Calculated properties

Within RPBE//r2SCAN+rVV10, the reaction O-H* + O-SiHCl2* → (O)2SiHCl* + HCl (later ligand exchange; following O-H* + SiHCl3 → O-SiHCl2* + HCl; the grafted Si is bonded to one O of the surface) on amorphous SiO2 with a surface OH concentration of 4.1 per nm² (surface cell area 1.45 nm²) (remark: r2SCAN+rVV10 missed its lab check on barriers; one patch of a glass that a learned potential made) is found to have an activation barrier (largest rise from a minimum to a saddle) of 1.18 eV and a reverse barrier (largest rise from a minimum to a saddle) of 1.08 eV.

The etch step (*N)2(*NH)Hf(NH2) + HF(g) → (*N)2(*NH)HfF + NH3(g) (HF replacing NH2; Hf in place of the reacting Si atom; the site also has a dative bond to *NH) on β-Si3N4(0001) with 6.0 × 10¹⁴ NH2/cm² and 6.0 × 10¹⁴ NH/cm² (1.50 nm² supercell) was studied in HSE06-D3(BJ)//r2SCAN+rVV10 with a ωB97M-V cluster correction (remark: r2SCAN+rVV10 missed its lab check on barriers; a higher saddle may lie on the way; the saddle covers only a later part of the step; the saddle may be that of another motion), where its activation barrier (from the start of the path) equals 0.27 eV, its transition-state energy (relative to the separated reactants) equals -1.55 eV and its overall barrier (largest rise from any state to a later one, desorption included) equals 0.48 eV.

Within r2SCAN+rVV10, the reaction Si-H* + Al2Me6 → Si-Al2Me5* + CH4 (ligand exchange on a hydrogen-ended surface) on H-terminated Si(100)-(2×1) with one H per dimer atom (1.18 nm² surface cell) (remark: not checked against measurements) is found to have an activation barrier (from the adsorbed state) of 1.61 eV, a transition-state energy (relative to the separated reactants) of 1.12 eV, a reverse barrier (from the adsorbed products) of 2.11 eV and an overall barrier (largest rise from any state to a later one, desorption included) of 1.61 eV.

The reaction SnCl4(g) → SnCl3* + Cl* (dissociative adsorption; SnCl3 goes to the Ge rest atom and Cl to the Ge adatom) at an adatom and the nearest rest atom (bare Ge and bare Ge) on clean Ge(111)-2×2 with adatoms (1.66 nm² cell) was studied in RPBE//r2SCAN+rVV10 (remark: r2SCAN+rVV10 missed its lab check on barriers), where its activation barrier (from the adsorbed state) equals 0.04 eV, its transition-state energy (relative to the separated reactants) equals -0.03 eV and its reverse barrier equals 1.01 eV.

Within rev-vdW-DF2 on r2SCAN+rVV10 geometries, the reaction Sn-O + CH3OH → Sn-OCH3 + H-O of one molecule with one Sn-O bond in amorphous SnO2 (at one 2.09 Å bond picked for a low product, with the attacked Sn bonded to 6 O, and the leaving O to 3 Sn at angles of 106° and 124° to the bond) (remark: barely checked against measurements; a learned potential made the glass; other bonds change too; probably about 0.2 eV too low, to judge by coupled cluster on molecules; the search is unsure in glasses with a metal; includes the molecule's move from another atom, where it may react more easily; a higher saddle may lie on the way) is found to have an activation barrier (from the molecule's lowest state beside the bond) of 1.04 eV.